First-principles data

Compound	Symmetry	System	Functional	Remark	Surface energy [J/m2]
hexagonal MoVCa<sub>2</sub>N<sub>4</sub>	P6<sub>3</sub>/mmc, no. 194	(11-22) face	r2SCAN	-	1.41
triclinic Tc<sub>2</sub>MoLa<sub>4</sub>LiO<sub>12</sub>	P-1, no. 2	(-111) face	r2SCAN	may be polar	1.38
tetragonal Fe<sub>8</sub>NbZr<sub>2</sub>Sc	P-4m2, no. 115	(100) face	r2SCAN+rVV10	-	2.73
trigonal GaCr<sub>2</sub>	P-3m1, no. 164	(0001) face	r2SCAN+rVV10	-	2.16
FeIn2AlO6	P-6m2	(0001) surface	r2SCAN+U	-	1.50
orthorhombic CuPd<sub>2</sub>CoGe<sub>2</sub>	Pmn2<sub>1</sub>, no. 31	(112) face, ISPIN = 1	r2SCAN	-	1.30
orthorhombic InAu<sub>3</sub>Rb<sub>2</sub>	Pmma, no. 51	(011) face	r2SCAN	-	0.45
K5Ag4TbAu4F32	P4	(101) surface	r2SCAN	may be polar	0.32
trigonal Mn<sub>3</sub>Cr<sub>2</sub>H<sub>5</sub>	P-3m1, no. 164	(0001) face	r2SCAN	-	1.06
LuYCo2C2	P42/mcm	(111) surface	r2SCAN	-	1.89
cubic PdMn<sub>3</sub>	Pm-3n, no. 223	(211) face	r2SCAN	-	1.60
orthorhombic BiCa<sub>2</sub>O<sub>4</sub>	Pbam, no. 55	(130) face	r2SCAN	-	0.57